Computed values

PtY2LiO6 in P2_1/c, #14 by HSE06 => calculated direct gap Eg^dir 1.12 eV
InZr2N in Cmcm, #63 by r2SCAN => 4d-projected electron count per Zr site in the occupied bands 2.8, occupied Zr 4d band center relative to the Fermi level -2.73 eV, 5s-projected electron count per In site in the occupied bands 1.0, occupied In 5s band center relative to the Fermi level -6.55 eV, 5p-projected electron count per In site in the occupied bands 2.2, occupied In 5p band center relative to the Fermi level -3.19 eV
SnInBa2S5 in Cmc2_1, #36 by HSE06 => calculated Eg^SOC 0.00 eV
Co5Mg2SiB2 in P4/mbm, #127 by r2SCAN => interband contribution to ε2 at 0.5 eV 62, interband contribution to ε2 at 0.75 eV 29, interband contribution to ε2 at 1 eV 22, interband contribution to ε2 at 1.25 eV 25, interband contribution to ε2 at 1.5 eV 24, interband contribution to ε2 at 2 eV 17